Simulation summary

1. Ag2SiTe3(010) surface (Imm2, no. 44), 19.4 Å thick film: DFT (PBEsol) surface energy per unit area 0.21 J m⁻²
2. CdHgZn3Te5(11-20) surface (R3m, no. 160), 8.8 Å thick film: Stillinger-Weber (force field) surface energy per unit area 0.61 J m⁻²
3. MgPb6S7 (C2/m): hybrid DFT (HSE06) V/N 25.6 Å³ per atom
4. Cd2Ge2AsP3 (C2, no. 5): DFT (r2SCAN) V/N 23.1 Å³ per atom
5. Mn2Fe5Ni3 (P2/m, no. 10), neutral Ni vacancy (VNi) (next to 8 Fe and 4 Ni), 40-site supercell: BEEF-vdW near-Fermi-level density of states (DOS, window half-width ≈ 0.4 eV) 1.149 states/eV per atom, DOS spin polarization near EF -30.80 %, total spin moment per cell 84.94 Bohr magnetons, maximum local spin moment 3.043 Bohr magnetons
6. CaMg2PBi (P3m1, no. 156), Be atom occupying a Mg lattice site (BeMg) (4-fold site), site fraction 1/18: hybrid DFT (HSE06) computed widest gap in the density of states around EF 1.141 eV, computed energy separation between the highest filled and lowest empty states 1.141 eV
7. KNaGe2As2 (P3m1, no. 156): DFT (PBEsol) frequency of the lowest Γ-point optical mode (negative values denote imaginary frequencies) 42.61 cm^-1
8. Ge2STe (P21/m), (110) surface, 9.9 Å film: hybrid DFT (HSE06) surface energy per unit area 0.21 J m⁻²
9. CoPt2Ni(110) surface (P4/mmm, no. 123), 3.8 Å thick film: DFT (PBEsol) DOS spin polarization near EF -60.04 %, maximum local spin moment 2.019 Bohr magnetons
10. BaNi2P2O8 (R-3, no. 148): PBEsol+DMFT largest local d moment surviving at long times in the paramagnet 1.878 Bohr magnetons, largest instantaneous d-shell magnetic moment 1.910 Bohr magnetons
11. VW4Si10 (Fmmm), (001) surface, 11.3 Å film: hybrid DFT (HSE06) near-Fermi-level density of states (DOS, window half-width ≈ 0.2 eV) 0.376 states/eV per atom
12. LiLa2O3H (Immm), (010) surface, 9.3 Å film: N12-SX computed direct gap Eg,dir 2.925 eV
13. RbNaZnS2(001) surface (C2/c, no. 15), 10.6 Å thick film: HISS+SOC computed band gap Eg 3.59 eV
14. Ga4AsSb3 (P-4m2, no. 115), Si atom occupying a Ga lattice site (SiGa) (next to 2 As and 2 Sb), site fraction 1/16: hybrid DFT (HSE06) computed widest gap in the density of states around EF 0.400 eV, computed energy separation between the highest filled and lowest empty states 0.000 eV [lab value: undoped GaAs0.25Sb0.75 (alloy, F-43m): band gap = 0.68 eV (polycrystal, 300 K, optical)]
15. Hf4AuSiC2 (Amm2, no. 38): DFT (r2SCAN) length of lattice vector a 13.66 Å, cell parameter along the b axis 3.283 Å, lattice parameter c 5.682 Å, crystallographic density Dx 12.55 g/cc, avg. NN distance rNN 2.425 Å, average distance from Si to its 6 nearest neighbors 2.799 Å
16. L12 TiCo3 (Pm-3m, no. 221), Pt atom occupying a Co lattice site (PtCo), site fraction 1/24: DFT (PBEsol) length of lattice vector a 3.546 Å, average distance from the dopant site to its 12 nearest neighbors 2.562 Å, relative change in volume per atom 1.553 %
17. AlB2-type CrB2(10-11) surface, 9.6 Å thick film: DFT (LDA) (remark: doubtful: it includes the strain energy of another functional's geometry) surface energy per unit area 1.58 J m⁻²
18. MnPbTeO6 (P312, no. 149): LDA+U (remark: not the ground state) computed band gap Eg 1.13 eV
19. Co2AlSi2 (P-3m1), Li substituting for Al, 11.1% Li: DFT (PBEsol) near-Fermi-level density of states (DOS, window half-width ≈ 0.4 eV) 0.407 states/eV per atom
20. W2TiSi2C5 (R3m), neutral Si vacancy (site 2 of 2), 40-atom cell: DFT (r2SCAN) mean outward displacement of first-shell atoms from the defect site 0.232 Å, largest atomic shift in the host crystal 0.275 Å
21. ZrTi5C6 (P-3m1, no. 164), vanadium atom occupying a Ti lattice site (site 1 of 3), 5% V doping: AM05 near-Fermi-level density of states (DOS, window half-width ≈ 0.4 eV) 0.191 states/eV per atom
22. Fe4Co3(0001) surface (R-3m, no. 166), 5.7 Å thick film: HSEsol (remark: doubtful: it includes the strain energy of another functional's geometry) surface energy per unit area 2.66 J m⁻²
23. MgSc2Pd3 (P4/mmm), neutral Pd vacancy (next to 4 Mg, 6 Pd and 4 Sc), 24-atom cell: optB86b-vdW near-Fermi-level density of states (DOS, window half-width ≈ 0.4 eV) 0.578 states/eV per atom
24. HfZr2Ga2(100) surface (P4/mbm, no. 127), 10.8 Å thick film: DFT (PBEsol) work function φ 3.77 eV